Computed values

Formula & Symmetry & Method & Refractive index at 589 nm (at 13° from c) & Refractive index at 589 nm (at 12° from a) & Refractive index at 589 nm (along b) \\
\hline
Sr3CdTa2O9 & C2 & r²SCAN shifted to the HSE06 gap & 2.02 & 2.04 & 2.04 \\